First-principles data

PBEsol (partly with r²SCAN force constants) + T-matrix and Boltzmann transport gives P on O's site in ZnInGaO4 (R3m) (ordered model, (3 Ga + 1 Zn)-coordinated O site, charge +1, P relaxed off the site, no free-carrier scattering, 1e20 defects/cm³, 300 K, relaxation-time approximation) (remark: the same calculation in r2SCAN missed its lab check on dopants that give free carriers; the defect's scattering is probably a little low; the real, disordered material conducts heat much less well) a Λph at 50% cumulative κph of 230 nm.